| crystal | symmetry | system | method | result |
|---|---|---|---|---|
| tetragonal Ca2 Cl2 Cu1 O2(100) surface | I4/mmm, no. 139 | 7.6 Å thick film | DFT (r2SCAN) | E_vac − E_F 5.10 eV |
| Ti2TaMo3 | P4mm | - | DFT (r2SCAN) | a-axis lattice constant 3.172 Å; c-axis lattice parameter 9.656 Å; mass density 9.647 g cm⁻³; average nearest-neighbour interatomic distance 2.711 Å; closest atom–atom distance 2.671 Å |
| beta-NiAl | - | - | DFT-LDA | electronic density of states near the Fermi level (within about 0.4 eV) 0.408 states/eV per atom |
| ZrCuSiP | P4/nmm | (100) surface, 5.3 Å film | DFT (PBEsol) | electronic density of states near the Fermi level (within about 0.2 eV) 0.738 states/eV per atom |
| orthorhombic Ag1 Ba1 In1 S1 Se2 | Cmcm, no. 63 | - | hybrid DFT (HSE06) | mean atomic volume 25.3 Å^3/atom |
| Cu2CdGeSe2S2 | Fmm2 | - | DFT (r2SCAN) | mean atomic volume 21.4 Å^3/atom |
| orthorhombic Mg2 S1 Se4 Zn3(010) surface | Imm2, no. 44 | 8.1 Å thick film | hybrid DFT (HSE06) | calculated lowest direct band-gap energy E_dir 3.141 eV |
| triclinic Hf2 N3 Zn3 Zr16 | P-1, no. 2 | dopants far apart | MACE-MPA-0 (machine-learned potential) | pair interaction energy (negative = attractive) 0.014 eV |